We ran r2SCAN+D4 on In3Al2P5 (space group Cm, #8) and found that its volume is 23.3 Å³/atom.

We ran HISS on a (100)-oriented FeIr2Pt surface (space group I-4m2, #119) (slab thickness = 5.7 Å) and found that its calculated band gap is 0.00 eV.

We ran r2SCAN meta-GGA on a (110)-oriented Mg3La4Ge surface (space group P4/mmm, #123) (slab thickness = 11.1 Å) and found that its mean distance to the nearest neighbour is 3.255 Å, its distance between the film's outermost nuclei is 8.493 Å and its shortest distance between two atoms is 2.989 Å.

When a nitrogen-on-oxygen substitution (N(O)) in BaMnCO3F2 (space group P6_3/m, #176) (on 1 of 18 sublattice sites) is calculated with r2SCAN meta-GGA, the substitution energy is 3.27 eV.

We ran rev-vdW-DF2 on a (10-10)-oriented ScZrIn surface (space group P6_3/mmc, #194) (slab thickness = 8.6 Å) (remark: doubtful: the cells may differ in a second way, such as a distortion that only some of them made, so their differences needn't come from the stated change) and found that its density of states within about 0.2 eV of the Fermi level is 1.231 states/eV per atom.

When an arsenic-on-phosphorus substitution (As(P)) (6-fold site) in Mo2P3 (space group P-6m2, #187) (on 1 of 21 sublattice sites) is calculated with DFT-LDA (remark: doubtful: it includes the strain energy of another functional's geometry), the substitution energy is 1.01 eV.

When a (11-20)-oriented FePt2Au surface (space group R-3m, #166) (slab thickness = 8.3 Å) is calculated with GGA-PBEsol, the work function is 5.01 eV.

When neutral interstitial chlorine (Cl(i)) in La2PbCl2 (space group P-3m1, #164) (30 atoms per supercell) is calculated with r2SCAN+D3(BJ), the calculated gap between filled and empty levels is 0.000 eV.

When a neutral gallium-on-indium antisite defect (Ga(In)) (site 7 of 7) in In7GaSe6S2 (space group P3m1, #156) (48 atoms per supercell) is calculated with r2SCAN+D4, the calculated widest gap near the Fermi level is 0.873 eV and the calculated gap between filled and empty levels is 0.873 eV.

When a (11-20)-oriented Sr2IrZn surface (space group R3m, #160) (slab thickness = 15.1 Å) is calculated with GGA-PBEsol, the work function is 2.97 eV.

When Zn substituting for In (site 2 of 2) in In3Ga5Sb8 (space group P-4m2) (1 in 6) is calculated with r2SCAN meta-GGA (remark: doubtful), the substitution energy is 0.22 eV.

When Nb substituting for Ta in Ta2MoMn (space group P4/mmm) (1 in 16) is calculated with r2SCAN meta-GGA, the density of states within about 0.4 eV of the Fermi level is 0.598 states/eV per atom.